First-principles data

crystal; system; method; remark; result
alpha-Ge; substitutional Be (Be_Ge), charge state -2, free-carrier scattering neglected, defect concentration 1 × 10²⁰ cm⁻³; PBEsol (partly with r2SCAN force constants) + T-matrix and Boltzmann transport; "the same calculation in r2SCAN missed its lab check on dopants that give free carriers; from a small supercell, whose images affect the defect strongly; the host's gap nearly or wholly closes in this functional"; "mean phonon-defect scattering rate from the force-constant change alone (0.5 THz) 0.015 ns⁻¹; mean phonon-defect scattering rate from the force-constant change alone (1 THz) 0.29 ns⁻¹; mean phonon-defect scattering rate from the force-constant change alone (1.5 THz) 2.3 ns⁻¹; mean phonon-defect scattering rate from the force-constant change alone (2 THz) 10 ns⁻¹; mean phonon-defect scattering rate from the force-constant change alone (3 THz) 10 ns⁻¹; mean phonon-defect scattering rate from the force-constant change alone (4 THz) 7.1 ns⁻¹"
diffusion of the interstitial H in bulk L12 Al3Sc; -; r²SCAN; not checked against measurements; migration barrier 0.16 eV
Si-O scission by HF with H3PO4 (aqueous, SiO2 modeled as the cluster Si(OH)F2-OSiH3); 3 additional explicit water molecules, 1 M preassociated etchant, associative pathway; r2SCAN-D4/SMD//B3LYP-D4; "this method missed its lab check; the change with temperature is unreliable"; "log10 of the Eyring rate per bond in s⁻¹ (80 °C, 1 mol/L of preassociated etchant) 5.8; log10 of the Eyring rate per bond in s⁻¹ (160 °C, 1 mol/L of preassociated etchant) 5.2"
gas-phase reaction In(vinyl)Cl2 → InCl2 + vinyl; -; r2SCAN-D4//PBE0-D3(BJ); not checked against measurements; bond dissociation enthalpy at 298 K 262.9 kJ/mol